Calculated properties

ZrCu2STe2 (C2/m) / PBEsol / formation energy from the elements: -0.66 eV per atom
Mg6TeSe5 (C2/m) / LAK / formation energy from the elements: -1.21 eV per atom
CoIr2Ge4 (C2/m) / BEEF-vdW (remark: doubtful: it includes the strain energy of another functional's geometry) / formation energy from the elements: -0.18 eV per atom
Ag2MgBa3 (P4/mmm) / SevenNet-l3i5 (machine-learned potential) / formation energy from the elements: -0.21 eV per atom
AuAsO3 (C2/m) / SevenNet-l3i5 (machine-learned potential) / formation energy from the elements: -0.76 eV per atom
AlPd4YMg2 (R-3m) / PET-OMat-S (machine-learned potential) / formation energy from the elements: -0.79 eV per atom
Ti8MnFe5Pd2 (I4/mmm) / SevenNet-0 (machine-learned potential) / formation energy from the elements: -0.49 eV per atom
AuAsTe (Pca21), 2D sheet, 1 layer / rVV10 / formation energy from the elements: 0.09 eV per atom
TiNi2Cu (Pmmn) / MACE-MPA-0 (machine-learned potential) / formation energy from the elements: -0.34 eV per atom
MnNi2Ga3 (P4/mmm) / N12 (remark: doubtful: it includes the strain energy of another functional's geometry) / formation energy from the elements: -0.44 eV per atom
Sc2Ti2Sn2O (I4/mmm) / PBEsol / formation energy from the elements: -1.26 eV per atom
ordered Sb2Se1.5Te1.5 (Cm), 2D sheet, 1 layer / rev-vdW-DF2 / formation energy from the elements: -0.15 eV per atom